Calculated properties

HSE06 predicts that tetragonal Cu₃BiS₄ (space group I4̄2m) has a DOS near E_F (about ±0.2 eV) of 0.182 states/eV per atom. rSCAN predicts that tetragonal IrCuGa₄ (space group I422) has a DOS near E_F (about ±0.2 eV) of 0.414 states/eV per atom. r²SCAN+rVV10 gives hexagonal Mo₄ZnInC₂ (space group P6̄m2) a DOS near E_F (about ±0.2 eV) of 0.513 states/eV per atom. PBEsol predicts that orthorhombic ordered Mg₀.₇₅Hg₀.₂₅O (space group Pmm2) has a DOS near E_F (about ±0.2 eV) of 0.040 states/eV per atom. vdW-DF3-opt2 gives hexagonal Zr₃Ti₃Ge₂Sb (space group P6̄2m) a DOS near E_F (about ±0.2 eV) of 0.459 states/eV per atom. r²SCAN gives trigonal Lu₃Sb₂S (space group P3̄m1) (at the lattice parameters of Sc₃Sb₂S) a DOS near E_F (about ±0.2 eV) of 0.231 states/eV per atom, a Drude ħω_p (rms average over x, y and z) of 3.773 eV, a basal-plane Drude plasma energy ħω_p of 4.213 eV, an intraband plasma frequency ω_p (E ∥ c) of 2.685 eV, an orientation-averaged ρλ product of 25.34 10⁻¹⁶ Ω m² and a basal-plane ρλ of 20.47 10⁻¹⁶ Ω m². r²SCAN gives cubic ZrPdNiGe (space group F4̄3m) a DOS near E_F (about ±0.2 eV) of 0.460 states/eV per atom and an average band velocity magnitude at E_F of 4.295 10⁵ m/s. r²SCAN predicts that Sr2SnGaSi (space group Pm) has a DOS near E_F (about ±0.2 eV) of 0.394 states/eV per atom. vdW-DF-cx gives trigonal Zr₂SSeTe₂ (space group P3m1) (uniaxial [112̄0] strain of -0.5%) a DOS near E_F (about ±0.2 eV) of 0.230 states/eV per atom. HSE06+D3(BJ) predicts that 1T-NbTe2 (space group P-3m1) (-1% uniaxial strain along [1-100]) has a DOS near E_F (about ±0.2 eV) of 0.498 states/eV per atom, an average band velocity magnitude at E_F of 5.879 10⁵ m/s, a ΔE vs. the undeformed cell of 0.717 meV/atom and a stress along the uniaxial loading direction (positive for tension) of -1.038 GPa. PBEsol predicts that hexagonal TaRuCo (space group P6₃/mmc) (uniaxial [0001] strain of +3%) has a DOS near E_F (about ±0.2 eV) of 0.661 states/eV per atom, a ΔE vs. the undeformed cell of 14.12 meV/atom and a stress along the uniaxial loading direction (positive for tension) of 10.96 GPa. LDA predicts that orthorhombic ordered MgGe₀.₅Si₀.₅ (space group Amm2) has a DOS near E_F (about ±0.2 eV) of 0.328 states/eV per atom. PBEsol predicts that Cu (+2% [001] uniaxial strain, lateral dimensions fixed) has a DOS near E_F (about ±0.2 eV) of 0.302 states/eV per atom, an average band velocity magnitude at E_F of 10.80 10⁵ m/s, a Drude ħω_p (rms average over x, y and z) of 9.006 eV, a basal-plane Drude plasma energy ħω_p of 9.002 eV, an intraband plasma frequency ω_p (E ∥ c) of 9.014 eV and an orientation-averaged ρλ product of 6.596 10⁻¹⁶ Ω m². When unstrained Cu (Fm-3m) is measured, the plasma energy is 9.3 eV (bulk), the plasma energy is 8.9 eV and the plasma energy is 8.4 eV (300 K, infrared Drude fit). PBEsol predicts that tetragonal TiVW₆ (space group P4/mmm) (remark: doubtful: the average over energy may be far from the value at the Fermi level itself, and can even change the other way) has a DOS near E_F (about ±0.2 eV) of 0.541 states/eV per atom. rVV10 predicts that tetragonal Ti₃Te₂ (space group I4/mmm) (at the lattice parameters of Hf₃Te₂) has a DOS near E_F (about ±0.2 eV) of 1.118 states/eV per atom. r²SCAN-L predicts that orthorhombic Ti₃Co (space group Immm) (sheared by +4.5% between the [100] and [001] axes) has a DOS near E_F (about ±0.2 eV) of 1.192 states/eV per atom, an average band velocity magnitude at E_F of 2.368 10⁵ m/s, a ΔE vs. the undeformed cell of 6.593 meV/atom and a shearing stress (τ) of 3.108 GPa.